HSE06, as a correction to r²SCAN+rVV10 gives the (01-12) face of AlVO3 [R-3] an ionisation energy by HSE06 of 5.50 eV and an electron affinity by HSE06 of 3.11 eV.
the study of a defect (r²SCAN, against HSE06's band edges) gives iron on the arsenic site (Fe_As) in MgAs2 [I4122] a defect's formation energy in mid-gap, under the growth that favours it of 2.54 eV.
DFT (r2SCAN) predicts that ordered Mg0.8Cd0.2Te [P3m1] has a volume of 34.1 Å³/atom.
hybrid DFT (HSE06) gives Be36(CAsN)(CN2)35 [Fmm2] a calculated band gap of 3.75 eV.
DFT (r2SCAN) predicts that a neutral Pd vacancy in LaPd2Ga3 [P6/mmm] (Pd-rich) has a formation energy of 1.41 eV.
r²SCAN+rVV10 gives BiInS2 [P21/c] (no spin) a formation energy of -0.48 eV/atom.
DFT (r2SCAN) predicts that Y3SnSe2 [C2/m] has a volume of 26.2 Å³/atom.
r²SCAN+rVV10 gives Sc4ZrO [C2/m] a bulk modulus of 84 GPa.